Simulation summary

ZrSi2Ge3 (P3m1)
functional: r²SCAN
remark: without LO-TO splitting
ω_max(Γ): 386 cm^-1

C1 Ge3 Sn2 (#8)
functional: GGA-PBEsol
bulk elastic modulus: 75 GPa

HgSn4Se5 (I4/m)
functional: GGA-PBEsol
volume: 25.6 A^3/atom

Ag2 Au4 Y1 (#139)
functional: r²SCAN
room-temperature resistivity: 26.0 uOhm cm

Sb2 Se5 Sn1 (#1), under biaxial strain of -0.8% in the (001) plane
functional: rVV10
computed band gap Eg: 0.86 eV

Cd3 Se4 Zn1 (#38)
functional: PET-OMat-S (machine-learned potential)
remark: without LO-TO splitting
ω_max(Γ): 183 cm^-1

In2Al3GaAs4P2 (Cm)
functional: r²SCAN
remark: without LO-TO splitting
ω_max(Γ): 383 cm^-1

C1 Hf4 N3 (#65)
functional: r²SCAN
density of states within about 0.2 eV of the Fermi energy: 0.260 states/eV per atom